First-principles data

Task: estimate the r2SCAN+rVV10 result for Cmcm BaZnOS (010) on top of Pm-3m BaSnO₃ (100).
Answer: interfacial work of separation 0.790 J m⁻², shortest film–substrate distance 2.60 Å and interface dipole barrier -0.264 eV

Task: estimate the r2SCAN with HSE06 band edges result for MgTi/a-SiO₂ (remark: a learned potential made the glass; doubtful).
Answer: hole injection barrier 5.93 eV

Task: estimate the r2SCAN+rVV10 result for R-3m Bi₃Se₄ (0001) on top of Fd-3m C (111).
Answer: shortest film–substrate distance 1.97 Å

Q: What does r2SCAN+rVV10 with HSE06 band edges give for a P-3m1 La₂O₃ (0001)/P-6m2 InSe (0001) heterostructure?
A: The valence band offset (La₂O₃ relative to InSe) is -0.344 eV and the conduction band offset (La₂O₃ relative to InSe) is 3.83 eV.

Q: What does r2SCAN+rVV10 give for P4/mmm MnIr (101) on top of P6₃/mmc AuSn (10-10)?
A: The interfacial work of separation is 2.51 J m⁻², the shortest film–substrate distance is 2.61 Å and the work function of MnIr minus that of AuSn is 0.584 eV.

Q: What does r2SCAN+rVV10 give for P3₂21 CaIr₂P₂ (0001) on top of Fd-3m Si (111)?
A: The interfacial work of separation is 2.82 J m⁻², the shortest film–substrate distance is 2.28 Å and the interface dipole barrier is -0.365 eV.

Q: What does r²SCAN give for kagome Fe₃Sn₂ (space group R-3m)?
A: The modulus of elasticity in shear is 42 GPa and the modulus of elasticity is 108 GPa.

Q: What does r2SCAN+rVV10 with HSE06 band edges give for a P6₃/mmc Li₃P (0001)/P6₃/mmc Sc₂O₂S (0001) heterostructure?
A: The valence band offset (Li₃P relative to Sc₂O₂S) is 2.23 eV and the conduction band offset (Li₃P relative to Sc₂O₂S) is 0.270 eV.

Task: estimate the r2SCAN+rVV10 result for Pm-3m SmRh (100) on top of P4₂/mnm Bi₂MgO₆ (100), fit 2.
Answer: shortest film–substrate distance 2.17 Å and interface dipole barrier -0.971 eV

Task: estimate the HSE06+SOC result for the In₀.₈₁₂₅Ga₀.₁₈₇₅As₀.₅P₀.₅–In₀.₆₈₇₅Ga₀.₃₁₂₅As₀.₅P₀.₅ heterointerface on InP(001).
Answer: conduction band offset (In₀.₆₈₇₅Ga₀.₃₁₂₅As₀.₅P₀.₅ relative to In₀.₈₁₂₅Ga₀.₁₈₇₅As₀.₅P₀.₅) 0.0185 eV, valence band offset (In₀.₈₁₂₅Ga₀.₁₈₇₅As₀.₅P₀.₅ relative to In₀.₆₈₇₅Ga₀.₃₁₂₅As₀.₅P₀.₅) -0.0114 eV, calculated energy gap of In₀.₈₁₂₅Ga₀.₁₈₇₅As₀.₅P₀.₅ 0.938 eV and calculated energy gap of In₀.₆₈₇₅Ga₀.₃₁₂₅As₀.₅P₀.₅ 0.945 eV

Task: estimate the r2SCAN+rVV10 result for Pm-3n V₃Sb (100) on top of Pm-3m MgAg (100).
Answer: interfacial work of separation 2.27 J m⁻², shortest film–substrate distance 2.49 Å and work function of V₃Sb minus that of MgAg -0.755 eV

Q: What does r2SCAN+rVV10 give for Fm-3m Al (110) on top of Pm-3n V₃Sn (110)?
A: The interfacial work of separation is 4.60 J m⁻², the shortest film–substrate distance is 2.48 Å and the work function of Al minus that of V₃Sn is 0.457 eV.